Simulation summary

[r2SCAN with semicore states] amorphous 1:1:2 indium-gallium-zinc oxide, O atom (bonded to 1 In, 1 Ga and 2 Zn at 1.95 to 2.16 Å), pristine, quenched model 2 (remark: such values missed their lab check; a learned potential made the glass): quadrupole coupling C_Q of ¹⁷O = -2.31 MHz
[dielectric-dependent range-separated hybrid r2SCAN] Zr on W's site beside an adatom of H in free-standing monolayer 2H-WSe2 (remark: a charge is only barely stable): most stable charge with Fermi level in mid gap = -1 e, highest stable charge = 1 e, lowest stable charge = -1 e
[CCSD(T)//ωB97X-D3(BJ)] gas-phase dissociative electron attachment e⁻ + SnH2(tBu) → SnH2⁻ + tBu (remark: not checked against measurements): thermochemical threshold energy at 0 K = 0.23 eV
[LDA on r2SCAN geometries] silicon carbide (F-43m), 1/2[1-10](110) slip (remark: not checked against measurements): unstable stacking fault energy (relaxed only along the normal) = 5039 mJ/m²
[DFT-PBEsol] lithium niobate (R3c), LiNbO3 prototype, isotropic in-plane tensile strain in (0001), out-of-plane dimension relaxed (remark: past the first instability in r2SCAN): mean in-plane true stress (at 6% biaxial strain) = 9.46 GPa, mean in-plane true stress (at 8% biaxial strain) = 10.6 GPa, mean in-plane true stress (at 9% biaxial strain) = 10.7 GPa, mean in-plane true stress (at 10% biaxial strain) = 10.6 GPa, mean in-plane true stress (at 11% biaxial strain) = 10.3 GPa, mean in-plane true stress (at 12% biaxial strain) = 11.3 GPa
[r2SCAN on r2SCAN+rVV10 geometries] hydroxylated m-HfO2(-111) with terminal and bridging OH coverages of 2.3 and 2.3 nm⁻², surface Hf atom (bonded to 6 O, and to O of the adsorbate; 2.0 Å below the adsorbate-free surface's top heavy atom) beside intact adsorbed hexafluoroacetylacetone (enol), θ = 0.76 nm⁻² (remark: at best metastable, as a reacted form is lower; a bond of the surface opens): Bader charge of Hf (ground state) = 2.65 e, Bader charge of Hf (with the core hole, counting its charge) = 2.79 e
[r2SCAN on HSE06 geometries] zinc oxide, point defect N_i, charge +1, spin 1, about Cs symmetry, nucleus: O with 4 Zn at 1.91 to 1.99 Å, 3.75 Å from the atom with the most spin, mean of 2 alike: quadrupole coupling eQVzz/h of ¹⁷O = -1.10 MHz, net spin on the atom (in its Voronoi cell) = 0.008 electrons
[r2SCAN on HSE06 geometries] beta-Si3N4 (P63/m), B on Si's site next to C on Si's site, charge +1, spin 1, about Cs symmetry, nucleus: N with 1 B at 1.57 Å and 2 Si at 1.73 Å, 2.45 Å from the atom with the most spin, mean of 2 alike (remark: in a test radical the isotropic part was over 25% off the all-electron value): isotropic ¹⁴N hyperfine coupling a = 6.88 MHz, axial ¹⁴N hyperfine coupling b (A∥ = a + 2b) = 3.06 MHz
[DD-PBE0 on HSE06 geometries] silicon, point defect Ta_Si, charge 0, spin 1/2, about D2d symmetry, nucleus: Si with 4 Si at 2.36 Å, 8.04 Å from the atom with the most spin, mean of 8 alike (remark: the isotropic part lacks core polarization): isotropic ²⁹Si hyperfine coupling a = -1.71 MHz, axial ²⁹Si hyperfine coupling b (A∥ = a + 2b) = -0.08 MHz
[DFT-r2SCAN] interstitial O near the interface of amorphous HfO2 on amorphous In3GaZn2O8, 2.8 Å into the amorphous HfO2 from interface 1, bonded to 3 Hf + 1 O at charge +2, bonded to 3 Hf at charge -2, Fermi level at the VBM of amorphous In3GaZn2O8, against O2 molecules (remark: one site in one model; includes a wider rearrangement of the stack; the defect moves or rebonds away from this site; not checked against measurements): formation energy (charge -2) = 1.04 eV
[DD-RSH-CAM] wurtzite CdS (P63mc), Cu on Cd's site (remark: a charge may not be stable; less sure for a partly filled d or f shell; a lower state may be missing; this method missed its lab check): transition level above valence band (0/-1) = 2.30 eV, transition level below conduction band (0/-1) = 0.51 eV; vs experimental value: CdS (P63mc): defect level above the valence band 1100 meV, or 1.1 eV (for Cu, acceptor)
[r2SCAN+rVV10] organosilicate glass (SiCOH) with 25% of its bridges as Si-CH2-Si (Si32C16O48H32 model), one Kr atom, at rest in the deepest energy well of a single cell, centered 2.74 Å from the closest atom of the undisturbed matrix, with a closest contact of 2.86 Å between Kr and H (remark: the glass is a bond-switching model): harmonic wavenumber of the guest with the glass held still (highest mode) = 70 cm-1, harmonic wavenumber of the guest with the glass held still (2nd highest mode) = 50 cm-1, harmonic wavenumber of the guest with the glass held still (3rd highest mode) = 30 cm-1
[r2SCAN+rVV10] w-Al0.75Sc0.25N with 6.25% O on the anion sublattice and 2.08% compensating vacancies on the cation sublattice, (0001) film, in-plane biaxial strain 0%, a single quasi-random Al35Sc12N45O3 configuration: volume per cation site = 22.46 Å³, c/a ratio = 1.552, mean internal parameter u = 0.3931, mean in-plane stress (positive if tensile) = 0.0 GPa
[r2SCAN on r2SCAN+rVV10 geometries] pristine NiAl(110), surface Ni atom (bonded to 6 Al and 4 Ni, and to C of the adsorbate; 0.1 Å below the adsorbate-free surface's top heavy atom) beside reacted acetic acid (split into C2H3O (on Al and Ni) and OH (on Al and Ni)), θ = 1.08 nm⁻² (remark: other products may be lower): Bader charge of Ni (ground state) = -1.36 e, Bader charge of Ni (with the core hole, counting its charge) = -0.71 e
[ωB97M-V//ωB97X-D3(BJ)] gaseous IrOI, name: iodooxoiridium (remark: a ground state's spin is unsure; spin-contaminated): ground-state spin multiplicity = 1
[r2SCAN+rVV10 on rev-vdW-DF2 geometries] hydroxylated α-quartz SiO2(0001) (9.7 geminal silanols/nm²), ordered monolayer of the silanetriol C12H28O3Si (O-H* + R-Si(OH)3 → O-Si(OH)2R* + H2O, R = dodecyl) (remark: not checked against measurements; the silanes aren't cross-linked; a small difference, which magnifies errors; at one density or more, includes a rearrangement of the surface): reaction energy per added molecule (on going from 3.25 to 4.87 per nm², negative if favourable) = -2.1 eV